| Formula | Space group | System | Method | Remark | Highest-frequency Γ mode without LO–TO splitting [cm⁻¹] | experiment |
|---|---|---|---|---|---|---|
| ZrHf2S2Se4 | P-3m1 | - | rVV10 | without LO-TO splitting | 294 | - |
| KBaSF | P4/nmm | - | r²SCAN+D4 | without LO-TO splitting | 304 | - |
| Hf2PtS6 | P-3m1 | -2% [11-20] uniaxial strain | r²SCAN+D3(BJ) | without LO-TO splitting | 346 | - |
| C | Fd-3m | +2.4% uniaxial strain along [111], other dimensions held | r²SCAN | without LO-TO splitting | 1315 | unstrained C (diamond, Fd-3m): highest zone-centre phonon = 1332 cm⁻¹ (single crystal, T2g, Raman) |
| Ca3W2N6 | I4/mmm | (001) biaxial strain, ε = -2.4% | r²SCAN | without LO-TO splitting | 924 | - |
| PtSbTe | Pmn21 | - | MACE-MPA-0 (machine-learned potential) | without LO-TO splitting | 168 | - |
| SrMg5Bi4 | P-3m1 | - | r²SCAN | without LO-TO splitting | 237 | - |
| ordered Mg0.25Zn0.75Se0.5Te0.5 | P3m1 | - | PBEsol | without LO-TO splitting | 321 | - |
| In2AlBAs4 | Amm2 | at 4 GPa | vdW-DF3-opt1 | without LO-TO splitting | 557 | - |
| GeS2 | Fdd2 | - | r²SCAN | without LO-TO splitting | 433 | - |
| CdAlSiN3 | P21 | - | HSEsol | without LO-TO splitting | 929 | - |
| Ta2Cu | I4/mmm | in the Ta2Pt lattice | EAM (force field) | doubtful: it relaxed to a cell whose proportions differ from the given one's by over 8%; without LO-TO splitting | 123 | - |
| MgTl2SiS4 | I-42m | - | PET-OMat-S (machine-learned potential) | without LO-TO splitting | 490 | - |
| wurtz-stannite AgCd2GaS4 | - | - | PBEsol | without LO-TO splitting | 346 | - |
| SbSeCl | C2/m | +2% biaxial strain in the (100) plane | PET-MAD-S 1.6+D3(BJ) (machine-learned potential) | without LO-TO splitting | 224 | - |
| Au3Pd2 | Immm | - | EAM (force field) | without LO-TO splitting | 156 | - |